DFT results

NaAlTeS in C2/c / r²SCAN+rVV10 / mean atomic volume 27.5 A^3/atom
cubic perovskite CrO₃Sr in Pm-3m, #221 / r²SCAN+U / mean atomic volume 11.1 A^3/atom
Mn₈Sn₅ in Pnma, #62 / r2SCAN (remark: the magnetic order is undecided) / max. atomic moment 3.98 μ_B / μ_0M 0.01 T / abs((N_↑ − N_↓)/(N_↑ + N_↓)) at E_F 18 % / energy of the lowest non-ferromagnetic order relative to the ferromagnetic state -7 meV per magnetic atom
B₂MgO₅Sr in C2/c, #15 / r2SCAN / ΔE_f -2.94 eV atom⁻¹
SrMg15As8N24 in P1, no spin / r²SCANh / ΔE_f -0.64 eV atom⁻¹
K₂O₅Si₂ in I4/m, #87 / r2SCAN / density 2.36 g/cm^3 / energy above the lowest-energy combination of other phases 29 meV per atom / cohesion energy 5.51 eV atom⁻¹ [experiment: K2O5Si2 (orthorhombic): density 2.46 g/cm³]
O₁₂Sb₂Ti₃W in R-3c, #167 / HSE06 / magnetization M 0.00 μB per atom
Cs₂LaNO₁₁Th₅ in P-3m1, #164 / HSE06 / magnetization M 0.00 μB per atom
Al₂B₄C₅Ti₅W₄ (10-10) surface in P6₃/mmc, #194 / r2SCAN / surface energy 2.42 J/m²
Bi₂₃GeIn₂₃Sn in Pm, #6 / r²SCAN+rVV10 / elastic shear modulus 15 GPa / E-modulus 40 GPa
AlCaLiSbSe₂Sr in R-3m, #166 / r2SCAN / magnetization M 0.00 μB per atom
Ca₄MgS₅ in I4/m, #87 / r2SCAN / density 2.60 g/cm^3 / energy above the lowest-energy combination of other phases 31 meV per atom / cohesion energy 4.75 eV atom⁻¹